Simulation summary

Crystal & Space group & System & Theory & Remark & Result \\
\hline
barium zirconate (BaZrO3) & No. 74 & cell parameters taken from SrZrO3 & HSE & - & mean nearest-neighbor separation 2.190 Å \\
PbCdSn2Sb4 & I-4 & +1.6% biaxial strain in the (001) plane, other dimensions held & r²SCAN & - & mean nearest-neighbor separation 2.908 Å; shortest Cd–X distance (X in the first shell) 2.914 Å; first-shell Cd bond distance (max.) 2.914 Å \\
BaSr2Ga4O9 & R32 & on the lattice of BaSr2In4O9 & GGA-PBEsol & - & mean nearest-neighbor separation 2.210 Å; ⟨dNN⟩ (Ga site, 6-fold coordination) 2.136 Å \\
TiWSi & No. 129 & cell parameters taken from TiVSi & r²SCAN & - & mean nearest-neighbor separation 2.507 Å; ⟨dNN⟩ (W site, 8-fold coordination) 2.558 Å \\
Al2SSe2 & Imm2 & - & r²SCAN & doubtful: two programs disagree under PBEsol & mean nearest-neighbor separation 2.280 Å; unit-cell edge length b 11.40 Å \\
Sr2Si3GeO10 & No. 2 & cell parameters taken from Ca2Si3GeO10 & r²SCAN & - & mean nearest-neighbor separation 1.743 Å; ⟨dNN⟩ (Sr site, 7-fold coordination) 2.439 Å \\
Ta4CP2N & No. 164 & cell parameters taken from V4CP2N & r²SCAN & - & mean nearest-neighbor separation 2.161 Å; ⟨dNN⟩ (Ta site, 3-fold coordination) 2.096 Å \\
SrWS4 & No. 88 & cell parameters taken from CaWS4 & HSE & - & mean nearest-neighbor separation 2.317 Å; ⟨dNN⟩ (Sr site, 8-fold coordination) 3.060 Å \\
SnGe4SSe4 & R3m & -3% uniaxial strain along [0001], other dimensions held & r²SCAN & - & mean nearest-neighbor separation 2.644 Å; shortest Se–X distance (X in the first shell) 2.634 Å; first-shell Se bond distance (max.) 3.100 Å \\
InSbSeTe2 & No. 12 & uniaxial strain ∥ [010]: +3%, transverse dimensions constant & rVV10 & - & mean nearest-neighbor separation 2.906 Å; shortest Se–X distance (X in the first shell) 2.838 Å; first-shell Se bond distance (max.) 3.304 Å \\
RbYSe2 & No. 166 & cell parameters taken from RbScSe2 & r²SCAN & - & mean nearest-neighbor separation 2.942 Å; ⟨dNN⟩ (Y site, 6-fold coordination) 2.824 Å \\
YPtAuAg & No. 119 & uniaxial strain ∥ [001]: +1%, transverse dimensions constant & r²SCAN & - & mean nearest-neighbor separation 2.986 Å; shortest Ag–X distance (X in the first shell) 2.986 Å; first-shell Ag bond distance (max.) 2.996 Å \\
AlNiCu2 & Pmm2 & on the lattice of IrNiCu2 & r²SCAN & - & mean nearest-neighbor separation 2.523 Å; ⟨dNN⟩ (Al site, 12-fold coordination) 2.576 Å \\
AlNbO4 & P21/c & on the lattice of ScNbO4 & r²SCAN & - & mean nearest-neighbor separation 2.008 Å; ⟨dNN⟩ (Al site, 6-fold coordination) 2.051 Å \\
CdZn3Se4 & R3m & +2.4% biaxial strain in the (11-20) plane, other dimensions held & HSE & - & mean nearest-neighbor separation 2.529 Å; shortest Cd–X distance (X in the first shell) 2.634 Å; first-shell Cd bond distance (max.) 2.702 Å \\
CrCdAlF6 & No. 149 & cell parameters taken from CrCdInF6 & HSE & - & mean nearest-neighbor separation 2.058 Å \\